## •Ge≡Si3 dangling-bond center close to the SiO2/relaxed Si0.75Ge0.25(001) interface, 0.5 Å into the Si0.75Ge0.25 from interface 2, total charge 0, reaction: Ge• + H2 → Ge-H + H
LC-ωPBE + transition-state theory with a kT/h prefactor results
remark: one path at one site in one model; the released atom ends up bonded, not free; the same calculation in HSE06 missed its lab check
log10 of the zero-point-corrected reverse rate per second (at 125 °C): -3.3
log10 of the zero-point-corrected reverse rate per second (at 400 °C): 3.6

## near-interface oxygen vacancy in a-SiO2/a-InGaZnO4, structural model 2, 6.6 Å into the amorphous InGaZnO4 from interface 1, total charge +1, reaction: H in the O vacancy → the vacancy + H on a nearby anion
HISS + transition-state theory with a kT/h prefactor results
remark: one path at one site in one model; the products have a lower arrangement; not checked against measurements
log10 of the zero-point-corrected reverse rate per second (at 125 °C): -1.7
log10 of the zero-point-corrected reverse rate per second (at 400 °C): 4.5

## an N dangling bond (backed by two Si) near the interface of Si4O5N2 on Si(001), 3.7 Å into the amorphous Si4O5N2 from interface 2, total charge 0, reaction: N• + H2 → N-H + H
RPBE + transition-state theory with a kT/h prefactor results
remark: one path at one site in one model; not checked against measurements
log10 of the zero-point-corrected reverse rate per second (at 125 °C): 6.7
log10 of the zero-point-corrected reverse rate per second (at 400 °C): 9.5

## a Si dangling bond (backed by one Ge, one O and one Si) near the interface of SiO2 on Si0.5Ge0.5(001) strained to Si, 0.7 Å into the Si0.5Ge0.5 from interface 2, total charge +1, reaction: Si-H → bare Si + H in a nearby bond
HISS + transition-state theory with a kT/h prefactor results
remark: one path at one site in one model; the products have a lower arrangement; the same calculation in HSE06 missed its lab check
log10 of the zero-point-corrected reverse rate per second (at 125 °C): 9.4
log10 of the zero-point-corrected reverse rate per second (at 400 °C): 11.1

## V_O near the interfaces of SiO2 on the two polar faces of 4H-SiC, 0.9 Å into the amorphous SiO2 from interface 1, the Si face, (0001), of 4H-SiC against SiO2, total charge +1, reaction: Si-H-Si → Si-Si + H on a nearby anion
r2SCAN + transition-state theory with a kT/h prefactor results
remark: one path at one site in one model; the products have a lower arrangement; not checked against measurements
log10 of the zero-point-corrected reverse rate per second (at 125 °C): -3.7
log10 of the zero-point-corrected reverse rate per second (at 400 °C): 3.3

## O vacancy near the amorphous HfO2/amorphous InGaZn4O7 interface, 0.8 Å into the amorphous HfO2 from interface 2, total charge 0, reaction: the O vacancy + H2 → 2 H on its cations
HISS + transition-state theory with a kT/h prefactor results
remark: one path at one site in one model; may include a change elsewhere in the stack; not checked against measurements
log10 of the zero-point-corrected reverse rate per second (at 125 °C): -7.0
log10 of the zero-point-corrected reverse rate per second (at 400 °C): 1.4

## single oxygen vacancy near the interface between (100)-oriented orthorhombic Hf0.5Zr0.5O2 and the amorphous SiO2 beneath it, 0.3 Å into the orthorhombic Hf0.5Zr0.5O2 from interface 1, total charge 0, reaction: the O vacancy + H2 → 2 H on its cations
r2SCAN + transition-state theory with a kT/h prefactor results
remark: one path at one site in one model; the bonds that change differ from those named; not checked against measurements
log10 of the zero-point-corrected reverse rate per second (at 125 °C): -7.6
log10 of the zero-point-corrected reverse rate per second (at 400 °C): 1.0

## a regular Zn-O bond near the interface of amorphous HfO2 on amorphous InGa3Zn2O8, 0.3 Å into the amorphous HfO2 from interface 1, total charge 0, reaction: Zn-O + H2 → Zn-H + H-O
HISS + transition-state theory with a kT/h prefactor results
remark: one path at one site in one model; the bonds that change differ from those named; an end point may not be fully relaxed; may include a change elsewhere in the stack; the end differs between HSE06 and r2SCAN; not checked against measurements
log10 of the zero-point-corrected reverse rate per second (at 125 °C): 7.0
log10 of the zero-point-corrected reverse rate per second (at 400 °C): 9.7